| Compound | Symmetry | System | observed | Theory | Remark | Result |
|---|---|---|---|---|---|---|
| lanthanum aluminate | Imma | pressurized to 8 GPa | - | PBEsol | - | conduction-band effective mass 0.58 m_e |
| rock-salt tin monosulfide | - | - | SnS (Pnma): formation enthalpy -100 kJ/mol, or -0.5182 eV/atom (298 K) | LDA | doubtful: it includes the strain energy of another functional's geometry | formation energy per atom -0.5 eV per atom |